compound & space group & system & theory & remark & result \\
\hline
Li$_{3}$Zn$_{2}$Sn$_{4}$ & P6$_{3}$/mmc, no. 194 & r2SCAN structure & PBEsol + Boltzmann transport with a constant mean free path & the same calculation in r2SCAN missed its lab check & ordinary weak-field Hall coefficient at 295 K (negative if electron-like) (field along a) 11.5 ×10⁻¹⁰ m³/C; ordinary weak-field Hall coefficient at 295 K (negative if electron-like) (field along c) 13.2 ×10⁻¹⁰ m³/C; ordinary weak-field Hall coefficient at 295 K (negative if electron-like) (averaged over directions) 12.0 ×10⁻¹⁰ m³/C \\
AuAl & P2$_{1}$/m, no. 11 & r2SCAN structure, axes b < a < c & r2SCAN + spin-orbit coupling + Boltzmann transport with a constant relaxation time & the same calculation in r2SCAN missed its lab check on Hall coefficients for a constant mean free path; a component's sign depends on the scattering that is assumed; so anisotropic that a polycrystal's value can lie far from the mean & ordinary weak-field Hall coefficient at 295 K (negative if electron-like) (averaged over directions) -0.081 ×10⁻¹⁰ m³/C \\
LuCu$_{2}$Si$_{2}$ & I4/mmm, no. 139 & r2SCAN structure & LAK + Boltzmann transport with a constant relaxation time & the same calculation in r2SCAN missed its lab check on Hall coefficients for a constant mean free path & ordinary weak-field Hall coefficient at 295 K (negative if electron-like) (field along a) 1.36 ×10⁻¹⁰ m³/C; ordinary weak-field Hall coefficient at 295 K (negative if electron-like) (field along c) 0.215 ×10⁻¹⁰ m³/C; ordinary weak-field Hall coefficient at 295 K (negative if electron-like) (averaged over directions) 0.979 ×10⁻¹⁰ m³/C \\
BaPtIn2 & Cmcm & r2SCAN structure, axes a < c < b & PBEsol + Boltzmann transport with a constant mean free path & the same calculation in r2SCAN missed its lab check; the mean Hall coefficient's sign depends on the scattering that is assumed & ordinary weak-field Hall coefficient at 295 K (negative if electron-like) (field along a) -5.54 ×10⁻¹⁰ m³/C; ordinary weak-field Hall coefficient at 295 K (negative if electron-like) (field along b) 2.65 ×10⁻¹⁰ m³/C; ordinary weak-field Hall coefficient at 295 K (negative if electron-like) (field along c) -0.784 ×10⁻¹⁰ m³/C; ordinary weak-field Hall coefficient at 295 K (negative if electron-like) (averaged over directions) -1.22 ×10⁻¹⁰ m³/C \\
NiAs-type RhBi & - & r2SCAN structure & LAK + Boltzmann transport with a constant relaxation time & the same calculation in r2SCAN missed its lab check on Hall coefficients for a constant mean free path; the lattice has imaginary phonons at 295 K in one or more functionals; the mean Hall coefficient's sign depends on the scattering that is assumed & ordinary weak-field Hall coefficient at 295 K (negative if electron-like) (field along a) 0.500 ×10⁻¹⁰ m³/C; ordinary weak-field Hall coefficient at 295 K (negative if electron-like) (field along c) 1.12 ×10⁻¹⁰ m³/C; ordinary weak-field Hall coefficient at 295 K (negative if electron-like) (averaged over directions) 0.707 ×10⁻¹⁰ m³/C \\
LuNiAl$_{4}$ & Cmcm, no. 63 & r2SCAN structure, axes a < c < b & r2SCAN + spin-orbit coupling + Boltzmann transport with a constant relaxation time & the same calculation in r2SCAN missed its lab check on Hall coefficients for a constant mean free path; so anisotropic that a polycrystal's value can lie far from the mean & ordinary weak-field Hall coefficient at 295 K (negative if electron-like) (field along a) 2.15 ×10⁻¹⁰ m³/C; ordinary weak-field Hall coefficient at 295 K (negative if electron-like) (field along b) 1.12 ×10⁻¹⁰ m³/C; ordinary weak-field Hall coefficient at 295 K (negative if electron-like) (field along c) 0.631 ×10⁻¹⁰ m³/C; ordinary weak-field Hall coefficient at 295 K (negative if electron-like) (averaged over directions) 1.30 ×10⁻¹⁰ m³/C \\
Li$_{2}$AuGe & F$\bar{4}$3m, no. 216 & r2SCAN structure & r2SCAN + spin-orbit coupling + Boltzmann transport with a constant relaxation time & the same calculation in r2SCAN missed its lab check on Hall coefficients for a constant mean free path & ordinary weak-field Hall coefficient at 295 K (negative if electron-like) 1.99 ×10⁻¹⁰ m³/C \\
TaSn$_{2}$ & Fddd, no. 70 & r2SCAN structure, axes a < b < c & PBEsol + Boltzmann transport with a constant relaxation time & the same calculation in r2SCAN missed its lab check on Hall coefficients for a constant mean free path & ordinary weak-field Hall coefficient at 295 K (negative if electron-like) (field along a) -5.65 ×10⁻¹⁰ m³/C; ordinary weak-field Hall coefficient at 295 K (negative if electron-like) (field along b) -3.88 ×10⁻¹⁰ m³/C; ordinary weak-field Hall coefficient at 295 K (negative if electron-like) (field along c) 1.67 ×10⁻¹⁰ m³/C; ordinary weak-field Hall coefficient at 295 K (negative if electron-like) (averaged over directions) -2.62 ×10⁻¹⁰ m³/C \\
cubic Laves phase Al$_{2}$La & Fd$\bar{3}$m, no. 227 & r2SCAN structure & r2SCAN + spin-orbit coupling + Boltzmann transport with a constant relaxation time & the same calculation in r2SCAN missed its lab check on Hall coefficients for a constant mean free path & ordinary weak-field Hall coefficient at 295 K (negative if electron-like) 2.80 ×10⁻¹⁰ m³/C \\
La3TiSb5 & P63/mcm & r2SCAN structure & LAK + Boltzmann transport with a constant mean free path & the same calculation in r2SCAN missed its lab check; without dispersion, so weakly bound layers or chains may lie too far apart; the mean Hall coefficient's sign depends on the scattering that is assumed; so anisotropic that a polycrystal's value can lie far from the mean & ordinary weak-field Hall coefficient at 295 K (negative if electron-like) (field along a) 7.25 ×10⁻¹⁰ m³/C; ordinary weak-field Hall coefficient at 295 K (negative if electron-like) (field along c) -16.7 ×10⁻¹⁰ m³/C; ordinary weak-field Hall coefficient at 295 K (negative if electron-like) (averaged over directions) -0.731 ×10⁻¹⁰ m³/C \\
LuZn$_{2}$ & Imma, no. 74 & r2SCAN structure, axes a < b < c & r2SCAN + spin-orbit coupling + Boltzmann transport with a constant relaxation time & the same calculation in r2SCAN missed its lab check on Hall coefficients for a constant mean free path & ordinary weak-field Hall coefficient at 295 K (negative if electron-like) (field along a) -1.04 ×10⁻¹⁰ m³/C; ordinary weak-field Hall coefficient at 295 K (negative if electron-like) (field along b) 6.13 ×10⁻¹⁰ m³/C; ordinary weak-field Hall coefficient at 295 K (negative if electron-like) (field along c) 1.20 ×10⁻¹⁰ m³/C; ordinary weak-field Hall coefficient at 295 K (negative if electron-like) (averaged over directions) 2.10 ×10⁻¹⁰ m³/C \\
WBe$_{12}$ & I4/mmm, no. 139 & r2SCAN structure & LAK + Boltzmann transport with a constant relaxation time & the same calculation in r2SCAN missed its lab check on Hall coefficients for a constant mean free path; a component's sign depends on the scattering that is assumed & ordinary weak-field Hall coefficient at 295 K (negative if electron-like) (field along a) 2.82 ×10⁻¹⁰ m³/C; ordinary weak-field Hall coefficient at 295 K (negative if electron-like) (field along c) 10.8 ×10⁻¹⁰ m³/C; ordinary weak-field Hall coefficient at 295 K (negative if electron-like) (averaged over directions) 5.47 ×10⁻¹⁰ m³/C \\
AgTe3 & Im-3m & r2SCAN structure & r2SCAN + spin-orbit coupling + Boltzmann transport with a constant relaxation time & the same calculation in r2SCAN missed its lab check on Hall coefficients for a constant mean free path; without dispersion, so weakly bound layers or chains may lie too far apart; the lattice has imaginary phonons at 295 K in one or more functionals & ordinary weak-field Hall coefficient at 295 K (negative if electron-like) -0.678 ×10⁻¹⁰ m³/C \\
kotulskite (PdTe) & - & r2SCAN structure & LAK + Boltzmann transport with a constant mean free path & the same calculation in r2SCAN missed its lab check; the mean Hall coefficient's sign depends on the scattering that is assumed & ordinary weak-field Hall coefficient at 295 K (negative if electron-like) (field along a) -0.686 ×10⁻¹⁰ m³/C; ordinary weak-field Hall coefficient at 295 K (negative if electron-like) (field along c) -3.67 ×10⁻¹⁰ m³/C; ordinary weak-field Hall coefficient at 295 K (negative if electron-like) (averaged over directions) -1.68 ×10⁻¹⁰ m³/C \\
LuAuIn & P-62m & r2SCAN structure & PBEsol + Boltzmann transport with a constant mean free path & the same calculation in r2SCAN missed its lab check; so anisotropic that a polycrystal's value can lie far from the mean & ordinary weak-field Hall coefficient at 295 K (negative if electron-like) (field along a) 2.67 ×10⁻¹⁰ m³/C; ordinary weak-field Hall coefficient at 295 K (negative if electron-like) (field along c) 47.7 ×10⁻¹⁰ m³/C; ordinary weak-field Hall coefficient at 295 K (negative if electron-like) (averaged over directions) 17.7 ×10⁻¹⁰ m³/C \\
beta-Sr$_{2}$GeN$_{2}$ & - & r2SCAN structure, axes a < b < c & LAK + Boltzmann transport with a constant relaxation time & the same calculation in r2SCAN missed its lab check on Hall coefficients for a constant mean free path; its Fermi surface is small, so slight doping could change this greatly; the mean Hall coefficient's sign depends on the scattering that is assumed; so anisotropic that a polycrystal's value can lie far from the mean & ordinary weak-field Hall coefficient at 295 K (negative if electron-like) (field along a) 296 ×10⁻¹⁰ m³/C; ordinary weak-field Hall coefficient at 295 K (negative if electron-like) (field along b) 34.7 ×10⁻¹⁰ m³/C; ordinary weak-field Hall coefficient at 295 K (negative if electron-like) (field along c) -94.3 ×10⁻¹⁰ m³/C; ordinary weak-field Hall coefficient at 295 K (negative if electron-like) (averaged over directions) 79.0 ×10⁻¹⁰ m³/C \\
β1-Cu$_{3}$Al & - & r2SCAN structure & r2SCAN + Boltzmann transport with a constant mean free path & this method missed its lab check; the lattice has imaginary phonons at 295 K in one or more functionals & ordinary weak-field Hall coefficient at 295 K (negative if electron-like) 0.492 ×10⁻¹⁰ m³/C \\
LuNiPb & P-62m & r2SCAN structure & HSE06 + Boltzmann transport with a constant mean free path & the same calculation in r2SCAN missed its lab check; so anisotropic that a polycrystal's value can lie far from the mean & ordinary weak-field Hall coefficient at 295 K (negative if electron-like) (field along a) 1.06 ×10⁻¹⁰ m³/C; ordinary weak-field Hall coefficient at 295 K (negative if electron-like) (field along c) 34.3 ×10⁻¹⁰ m³/C; ordinary weak-field Hall coefficient at 295 K (negative if electron-like) (averaged over directions) 12.1 ×10⁻¹⁰ m³/C \\
LaPd$_{2}$In & P6$_{3}$/mmc, no. 194 & r2SCAN structure & PBEsol + Boltzmann transport with a constant relaxation time & the same calculation in r2SCAN missed its lab check on Hall coefficients for a constant mean free path & ordinary weak-field Hall coefficient at 295 K (negative if electron-like) (field along a) -1.32 ×10⁻¹⁰ m³/C; ordinary weak-field Hall coefficient at 295 K (negative if electron-like) (field along c) -1.25 ×10⁻¹⁰ m³/C; ordinary weak-field Hall coefficient at 295 K (negative if electron-like) (averaged over directions) -1.29 ×10⁻¹⁰ m³/C \\
Ta$_{3}$Ru$_{5}$B$_{2}$ & P4/mbm, no. 127 & r2SCAN structure & HSE06 + Boltzmann transport with a constant relaxation time & the same calculation in r2SCAN missed its lab check on Hall coefficients for a constant mean free path; so anisotropic that a polycrystal's value can lie far from the mean & ordinary weak-field Hall coefficient at 295 K (negative if electron-like) (field along a) -8.73 ×10⁻¹⁰ m³/C; ordinary weak-field Hall coefficient at 295 K (negative if electron-like) (field along c) 29.4 ×10⁻¹⁰ m³/C; ordinary weak-field Hall coefficient at 295 K (negative if electron-like) (averaged over directions) 3.97 ×10⁻¹⁰ m³/C \\
CaCdSn & P$\bar{6}$2m, no. 189 & r2SCAN structure & PBEsol + Boltzmann transport with a constant mean free path & the same calculation in r2SCAN missed its lab check; the mean Hall coefficient's sign depends on the scattering that is assumed & ordinary weak-field Hall coefficient at 295 K (negative if electron-like) (field along a) -24.7 ×10⁻¹⁰ m³/C; ordinary weak-field Hall coefficient at 295 K (negative if electron-like) (field along c) -17.0 ×10⁻¹⁰ m³/C; ordinary weak-field Hall coefficient at 295 K (negative if electron-like) (averaged over directions) -22.1 ×10⁻¹⁰ m³/C \\
polarite (Pd$_{2}$PbBi) & - & r2SCAN structure, axes b < a < c & HSE06 + Boltzmann transport with a constant mean free path & the same calculation in r2SCAN missed its lab check; a component's sign depends on the scattering that is assumed & ordinary weak-field Hall coefficient at 295 K (negative if electron-like) (field along a) -3.31 ×10⁻¹⁰ m³/C; ordinary weak-field Hall coefficient at 295 K (negative if electron-like) (field along b) 1.11 ×10⁻¹⁰ m³/C; ordinary weak-field Hall coefficient at 295 K (negative if electron-like) (field along c) 1.80 ×10⁻¹⁰ m³/C; ordinary weak-field Hall coefficient at 295 K (negative if electron-like) (averaged over directions) -0.134 ×10⁻¹⁰ m³/C \\
Bi$_{2}$Nb$_{3}$S$_{6}$ & P6$_{3}$/mcm, no. 193 & r2SCAN structure & LAK + Boltzmann transport with a constant mean free path & the same calculation in r2SCAN missed its lab check & ordinary weak-field Hall coefficient at 295 K (negative if electron-like) (field along a) 8.83 ×10⁻¹⁰ m³/C; ordinary weak-field Hall coefficient at 295 K (negative if electron-like) (field along c) 23.9 ×10⁻¹⁰ m³/C; ordinary weak-field Hall coefficient at 295 K (negative if electron-like) (averaged over directions) 13.8 ×10⁻¹⁰ m³/C \\
MoZn$_{7}$ & Fm$\bar{3}$m, no. 225 & r2SCAN structure & r2SCAN + Boltzmann transport with a constant relaxation time & this method missed its lab check on Hall coefficients for a constant mean free path & ordinary weak-field Hall coefficient at 295 K (negative if electron-like) -6.03 ×10⁻¹⁰ m³/C \\
La$_{2}$Sn$_{5}$ & Cmmm, no. 65 & r2SCAN structure, axes a < c < b & r2SCAN + spin-orbit coupling + Boltzmann transport with a constant mean free path & the same calculation in r2SCAN missed its lab check; a component's sign depends on the scattering that is assumed; so anisotropic that a polycrystal's value can lie far from the mean & ordinary weak-field Hall coefficient at 295 K (negative if electron-like) (field along a) 3.02 ×10⁻¹⁰ m³/C; ordinary weak-field Hall coefficient at 295 K (negative if electron-like) (field along b) 0.095 ×10⁻¹⁰ m³/C; ordinary weak-field Hall coefficient at 295 K (negative if electron-like) (field along c) 15.1 ×10⁻¹⁰ m³/C; ordinary weak-field Hall coefficient at 295 K (negative if electron-like) (averaged over directions) 6.06 ×10⁻¹⁰ m³/C \\
La$_{2}$CCl & R$\bar{3}$m, no. 166 & r2SCAN structure & LAK + Boltzmann transport with a constant relaxation time & the same calculation in r2SCAN missed its lab check on Hall coefficients for a constant mean free path; so anisotropic that a polycrystal's value can lie far from the mean & ordinary weak-field Hall coefficient at 295 K (negative if electron-like) (field along a) -5.35 ×10⁻¹⁰ m³/C; ordinary weak-field Hall coefficient at 295 K (negative if electron-like) (field along c) -4.30 ×10⁻¹⁰ m³/C; ordinary weak-field Hall coefficient at 295 K (negative if electron-like) (averaged over directions) -5.00 ×10⁻¹⁰ m³/C \\
NbO & Pm$\bar{3}$m, no. 221 & r2SCAN structure & r2SCAN + Boltzmann transport with a constant mean free path & this method missed its lab check; the mean Hall coefficient's sign depends on the scattering that is assumed & ordinary weak-field Hall coefficient at 295 K (negative if electron-like) -0.817 ×10⁻¹⁰ m³/C \\
ZrNiGa & P$\bar{6}$2m, no. 189 & r2SCAN structure & r2SCAN + spin-orbit coupling + Boltzmann transport with a constant relaxation time & the same calculation in r2SCAN missed its lab check on Hall coefficients for a constant mean free path; so anisotropic that a polycrystal's value can lie far from the mean; numerically unsure, as it hardly conducts in one direction & ordinary weak-field Hall coefficient at 295 K (negative if electron-like) (field along a) -1.61 ×10⁻¹⁰ m³/C; ordinary weak-field Hall coefficient at 295 K (negative if electron-like) (field along c) 24.7 ×10⁻¹⁰ m³/C; ordinary weak-field Hall coefficient at 295 K (negative if electron-like) (averaged over directions) 7.18 ×10⁻¹⁰ m³/C \\
NiAs-type IrSn & - & r2SCAN structure & r2SCAN + spin-orbit coupling + Boltzmann transport with a constant relaxation time & the same calculation in r2SCAN missed its lab check on Hall coefficients for a constant mean free path; a component's sign depends on the scattering that is assumed & ordinary weak-field Hall coefficient at 295 K (negative if electron-like) (field along a) -0.556 ×10⁻¹⁰ m³/C; ordinary weak-field Hall coefficient at 295 K (negative if electron-like) (field along c) -0.596 ×10⁻¹⁰ m³/C; ordinary weak-field Hall coefficient at 295 K (negative if electron-like) (averaged over directions) -0.569 ×10⁻¹⁰ m³/C \\
Ti$_{8}$C$_{5}$ & R$\bar{3}$m, no. 166 & r2SCAN structure & HSE06 + Boltzmann transport with a constant relaxation time & the same calculation in r2SCAN missed its lab check on Hall coefficients for a constant mean free path & ordinary weak-field Hall coefficient at 295 K (negative if electron-like) (field along a) 5.61 ×10⁻¹⁰ m³/C; ordinary weak-field Hall coefficient at 295 K (negative if electron-like) (field along c) 1.80 ×10⁻¹⁰ m³/C; ordinary weak-field Hall coefficient at 295 K (negative if electron-like) (averaged over directions) 4.34 ×10⁻¹⁰ m³/C \\
HfIr$_{3}$B$_{4}$ & P6$_{3}$/m, no. 176 & r2SCAN structure & PBEsol + Boltzmann transport with a constant relaxation time & the same calculation in r2SCAN missed its lab check on Hall coefficients for a constant mean free path; so anisotropic that a polycrystal's value can lie far from the mean & ordinary weak-field Hall coefficient at 295 K (negative if electron-like) (field along a) -4.84 ×10⁻¹⁰ m³/C; ordinary weak-field Hall coefficient at 295 K (negative if electron-like) (field along c) 2.39 ×10⁻¹⁰ m³/C; ordinary weak-field Hall coefficient at 295 K (negative if electron-like) (averaged over directions) -2.43 ×10⁻¹⁰ m³/C \\
L21 Ni$_{2}$ZrAl & - & r2SCAN structure & LAK + Boltzmann transport with a constant relaxation time & the same calculation in r2SCAN missed its lab check on Hall coefficients for a constant mean free path; the lattice has imaginary phonons at 295 K in one or more functionals & ordinary weak-field Hall coefficient at 295 K (negative if electron-like) 0.278 ×10⁻¹⁰ m³/C \\